{"formula": "stack of nitrided SiO2 on the polar faces of 4H-SiC", "case": "interface 2, the C face, (000-1), of 4H-SiC against nitrided SiO2", "xc": "TASK", "remark": "one small model of the interface; the same calculation in HSE06 missed its lab check", "valence band offset (VBM of 4H-SiC less that of amorphous SiO2) [eV]": 2.09, "conduction band offset (CBM of amorphous SiO2 less that of 4H-SiC) [eV]": 3.45}
{"formula": "methylated a-SiO2 slab modeling SiOCH, bearing 2.8 Si-CH3 groups and 1.4 OH groups per nm²", "case": "tetrakis(dimethylamido)titanium adsorbed, A = 1.45 nm² per cell", "xc": "transition-state theory on ωB97M-V//r2SCAN+rVV10", "remark": "not checked against measurements; one patch of a glass that a learned potential made; the slab may have a lower form", "Arrhenius activation energy E_a,des for desorption of the intact molecule, T = 250 °C [eV]": 0.85, "log10 k_des (k_des in s⁻¹) for desorption of the intact molecule at 150 °C": 9.2, "log10 k_des (k_des in s⁻¹) for desorption of the intact molecule at 250 °C": 11.2, "log10 k_des (k_des in s⁻¹) for desorption of the intact molecule at 350 °C": 12.5}
{"formula": "O interstitial in amorphous In-Ga-Zn-O (In:Ga:Zn = 1:2:1)", "case": "at a site where it rests at charge 0 as a peroxide ion, with O bonded to Zn at 2.00 Å, Zn at 2.03 Å, Zn at 2.14 Å, and O bonded to Ga at 2.03 Å", "xc": "r2SCAN meta-GGA", "remark": "a learned potential made the glass; not checked against measurements, and a related check on crystals missed; a single hole may be bound too weakly; one site in one model", "E_c − ε(0/−) [eV]": 0.32, "E_c − ε(−/2−) [eV]": 1.34, "ε(0/−) − E_v [eV]": 1.35, "ε(−/2−) − E_v [eV]": 0.33}
{"formula": "layered hexagonal Al0.75Sc0.25N co-doped with 4.17 cat% Ca and 4.17 cat% Zr, held flat", "case": "cell and ions relaxed to zero stress, single Al32Sc12Zr2Ca2N48 SQS cell", "xc": "DFT (PBEsol)", "remark": "not checked against measurements", "total energy difference with respect to the wurtzite phase [meV per formula unit]": 62.0}
{"formula": "amorphous In-Ga-Zn-O (In:Ga:Zn = 2:3:1)", "case": "O vacancy (charge +1; the missing O was bonded to 2 Ga and 1 Zn; nearest metals Ga at 1.8 Å, Ga at 1.8 Å, Zn at 2.7 Å, Ga at 3.5 Å and Zn at 3.5 Å)", "xc": "HSE06 on r2SCAN geometries", "remark": "not checked against measurements; a learned potential made the glass; this form is never the stable one in HSE06", "RMS field spread σ_B of the whole In, Ga and H EPR hyperfine pattern about its center of gravity [mT]": 42.0, "standard deviation of the complete electron paramagnetic resonance line shape from hyperfine coupling to all indium, gallium and hydrogen nuclei but the single largest contributor [mT]": 26.2, "spin participation number divided by the number of atoms in the cell (N ≈ 170)": 0.039}
{"formula": "reaction MoO2(acac)2(g) + 11 H2O2(g) → Mo(s) + 10 CO(g) + 18 H2O(g)", "case": "acac: acetylacetonate", "xc": "ωB97M-V with measured sublimation enthalpies", "remark": "this method missed its lab check", "change in enthalpy on reaction, ΔH, at 298 K [eV]": -28.28}
{"formula": "rutile germanium oxide", "case": "substitutional Y impurity at the Ge site (Y_Ge)", "xc": "r2SCAN meta-GGA", "remark": "this charge state isn't settled", "d_min(Y–O), q = 0 [angstrom]": 2.03, "distance of the Y atom from the lattice site, charge 0 [angstrom]": 0.34, "d_min(Y–O), q = -1 [angstrom]": 2.09, "distance of the Y atom from the lattice site, charge -1 [angstrom]": 0.22}
{"formula": "polar orthorhombic (Pca21) ZrO2 with Ge on 6.25% of the cation sites", "case": "(001) film at -2% biaxial strain, one quasi-random Zr30Ge2O64 cell, uniform polarization reversal with oxygen crossing the cation planes, through Pbcm", "xc": "DFT (PBEsol)", "remark": "the same calculation in r2SCAN+rVV10 missed its lab check; real films switch at far lower fields", "E_c,int from the path's maximum slope, forward direction [MV/cm]": 13.2, "theoretical intrinsic coercivity from the steepest slope of the polarization-reversal path, backward [MV/cm]": 13.3}
{"formula": "Heusler LiNi2Sn", "xc": "r2SCAN with spin–orbit coupling", "remark": "not checked against measurements; the lattice has imaginary phonons at 295 K in one or more functionals", "total Fermi surface area, summed over both spins [Å⁻²]": 41.5, "⟨v_F⟩ [×10⁵ m/s]": 6.21, "DOS at E_F [states/(eV atom)]": 0.577}
{"formula": "the gas-phase dissociation Ni(CO)(PH3) → Ni(PH3) + CO", "xc": "r2SCAN-D4//ωB97X-D3(BJ)", "remark": "not checked against measurements", "BDE at 0 K [eV]": 2.55}
{"formula": "NH2- and NH-covered beta-phase Si3N4(0001) (6.0 and 6.0 per nm², respectively)", "case": "C atom (bonded to 2 H, C and Al; one of 3 alike) of intact adsorbed AlEt3, coverage 0.67 × 10¹⁴ cm⁻²", "xc": "PBEsol ΔSCF on r2SCAN+rVV10 geometries", "remark": "not checked against measurements", "C 1s BE shift from C bound to 2 H, C and Al in gas-phase TEAl [eV]": -2.38}
{"formula": "gaseous OsI2", "case": "name: osmium diiodide", "xc": "ωB97M-V//ωB97X-D3(BJ)", "ΔE_relax (cation, neutral geometry → cation geometry) [eV]": -0.09, "energy change on structural relaxation of the anion after vertical electron attachment [eV]": -0.07}
{"formula": "interstitial Na in amorphous CaMgSi2O6", "case": "q = 0 e, averaged over the simulation cells", "xc": "r2SCAN+rVV10 on r2SCAN geometries", "remark": "not checked against measurements; a learned potential made the glass; charge or spin leaves the guest in some cells", "migration barrier over 10 Å from the lowest-energy site [eV]": 2.17}
{"formula": "amorphous InGaZnO4", "case": "O atom (of a hydroxyl; neighbours Zn at 1.98 Å (which has 4 O), In at 2.20 Å (6 O), In at 2.46 Å (6 O); H at 0.980 Å; 0.98 Å from the defect) at interstitial H (charge +1; as a hydroxyl; nearest metals Zn at 2.4 Å, In at 2.7 Å, In at 2.9 Å, Zn at 2.9 Å and In at 2.9 Å), 1 eV broadening, energy scale calibrated to ZnO's measured peak", "xc": "r2SCAN with a full core hole", "remark": "not checked against measurements; a learned potential made the glass; includes a lasting rearrangement of the glass", "maximum cross-section σ_max of the 1st of 2 O K-edge absorption peaks [Mb]": 1.22, "absolute height of the 2nd of 2 peaks in the oxygen K-edge absorption spectrum [Mb]": 1.09}
{"formula": "dissociative electron ionisation of an isolated TaH2F molecule into TaH2⁺, atomic fluorine and 2 outgoing electrons", "xc": "PBE0-D3(BJ)//ωB97X-D3(BJ)", "remark": "not checked against measurements", "thermochemical threshold E_th(0 K) [eV]": 14.19}
{"formula": "orthorhombic LaPdSn2", "sg": "Cmcm, no. 63", "case": "r2SCAN-optimized geometry with lattice parameters a < c < b", "xc": "r2SCAN with spin–orbit coupling", "ρ₀λ product along a (constant mean free path approximation) [×10⁻¹⁶ Ω m²]": 16.8, "resistivity–mean free path product for transport along b, constant-λ approximation [×10⁻¹⁶ Ω m²]": 33.4, "ρλ along the c axis at constant λ [×10⁻¹⁶ Ω m²]": 15.6, "ρ×λ figure of merit (constant mean free path, from the isotropic average of the conductivity tensor) [×10⁻¹⁶ Ω m²]": 19.5}
{"formula": "Sn-doped polar orthorhombic HfO2 (Pca2₁) with Sn on 6.25% of cation sites", "case": "(111)-oriented film, ε = 0% (biaxial), one Hf30Sn2O64 special quasirandom structure, monodomain, x1 along the long cell axis, x3 along P referenced to fluorite", "xc": "DFT (PBEsol)", "remark": "not checked against measurements", "C11 [GPa]": 364, "C22 [GPa]": 393, "C33 [GPa]": 383, "C23 [GPa]": 127, "C13 [GPa]": 105, "C12 [GPa]": 143}
{"formula": "t-ZrO2:Mg (P42/nmc) with 3.12% Mg on the cation sublattice and 1.56% charge-compensating V_O on the O sublattice", "case": "film constrained in plane to the (111) net of the polar phase, biaxially strained by +1%, own lowest-energy orientation, alloy modeled by one Zr31MgO63 SQS", "xc": "DFT (PBEsol)", "remark": "the same calculation in r2SCAN+rVV10 missed its lab check", "film energy relative to the polar orthorhombic phase (Pca2_1) film [meV per formula unit]": 13.9}
{"formula": "Ru(0001) with a quarter monolayer of atomic oxygen adsorbed at hcp hollows in a (2×2) arrangement", "case": "surface Ru atom (bonded to 9 Ru, and to P of the adsorbate; 1.2 Å below the adsorbate-free surface's top heavy atom; one of 2 alike) beside reacted PCl3 (split into ClP (on O and Ru) and 2 × Cl (on Ru)), coverage 0.99 × 10¹⁴ cm⁻²", "xc": "r2SCAN+rVV10", "remark": "other products may be lower", "shortest Ru–Ru bond [angstrom]": 2.60, "largest bond length d(Ru–Ru) [angstrom]": 2.77, "ruthenium–phosphorus bond distance to the adsorbate [angstrom]": 2.29}
{"formula": "free pair of neutral fluorine and aluminum atoms", "case": "for the lowest-energy unrestricted determinant found", "xc": "scalar-relativistic Hartree-Fock", "remark": "unlike r2SCAN's", "net number of unpaired electrons at 0.1 Å": 4}
{"formula": "neutral Ni atom interacting with a second neutral Ni atom in vacuum", "case": "b = 0 trajectory on the lowest electronic state found, as a function of relative translational energy", "xc": "scalar-relativistic LDA", "remark": "not checked against measurements", "r_min(E = 1000 eV) [angstrom]": 0.526, "r_min(E = 3000 eV) [angstrom]": 0.3765}
{"formula": "wurtzite Al0.75Sc0.25N with Zr on 6.25% of the cation sites and compensating vacancies on 2.08% of the cation sites", "case": "stress-free, one quasi-random Al32Sc12Zr3N48 cell", "xc": "DFT (PBEsol)", "remark": "not checked against measurements", "lattice constant a [angstrom]": 3.284, "c [angstrom]": 4.908}
{"formula": "[Ti(C4H3O6)(OH)3(H2O)]2- in aqueous media", "case": "distorted octahedral, singlet, ligand bound by 1 alcohol O and 1 carboxyl O, protonated at alcohol O; ligand, in any protonation state: L-tartrate", "xc": "B3LYP-D4/C-PCM with no outer waters", "d(O–H) of the most positively charged hydrogen [angstrom]": 0.969, "zero-point energy (ZPE) [kJ mol⁻¹]": 377.7, "number of atoms coordinated to Ti": 6}
{"formula": "cubic cobalt monoaluminide (CoAl)", "sg": "Pm-3m, no. 221", "case": "F bound to the Al vacancy, F coordination: 4 Al + 1 Co, one Co shifted from Co site to Al site, includes vacancy creation, F source: HF (H2 evolved), reference for removed Al: pure element", "xc": "r2SCAN+rVV10 on rescaled r2SCAN geometries", "remark": "not checked against measurements; run without spin, though r2SCAN would give the crystal moments; run without spin, though it lies lower with spin", "energy of solution ΔE_sol (ZPE not included) [eV]": 4.87, "solution energy including r2SCAN zero-point energy [eV]": 4.79}